Simulation summary

Within transition-state theory on r²SCAN+rVV10, the reaction [C4H9O3P]H* + Hf(NEtMe)4 → [C4H9O3P]Hf(NEtMe)3* + HNEtMe (Hf(NEtMe)4 = tetrakis(ethylmethylamido)hafnium) at a full inhibitor layer of butylphosphonic acid (bound by BuPO3H2 → PC4H10O3* + ½ H2; 5.4 per nm²), less one molecule per cell, on bare Cu(111) (1.48 nm² cell, gas at 10 Pa) (remark: not checked against measurements; a chelated product may be lower; a product has no bond to the surface, and might desorb; the reference layer relaxed to a lower form; the separated products may be too high; with estimated vibrations) is found to have a log10 of the pre-exponential factor for product desorption in s⁻¹ at 250 °C of 19.2 and a log10 of the desorption rate constant of the gaseous product in s⁻¹ at 250 °C of 9.8.